[r²SCAN+rVV10] (PCl4)(ICl2) [No. 113]: electron effective mass in the ab plane = 2.0 m_0, electron effective mass along the c axis = 5.6 m_0
[r²SCAN+rVV10] CsLiCe2S4 [No. 63]: theoretical direct band gap = 0.56 eV
[r²SCAN] Ti6WZn5 [No. 65]: partial DOS of Ti 3d states at EF per eV and Ti atom = 1.15, partial DOS of W 5d states at EF per eV and W atom = 0.23, partial DOS of Zn 3d states at EF per eV and Zn atom = 0.019
[r²SCAN] Ca4Te3S [No. 13]: r2SCAN band gap without spin-orbit coupling = 1.87 eV
[r²SCAN+U] ZnMn2GeO6 [No. 146]: theoretical direct band gap = 1.09 eV
[r²SCAN+rVV10] WMo2Te4S2 [No. 156]: density = 7.45 g/cc
[r²SCAN+rVV10] PbAcInCl6 [No. 102]: volume = 35.7 Å³ per atom
[r²SCAN] Zr3Zn4Al2 [C2/m]: CIE L* = 74, CIELAB a* = 1, b* (CIELAB color) = 6, C* (CIELAB color) = 6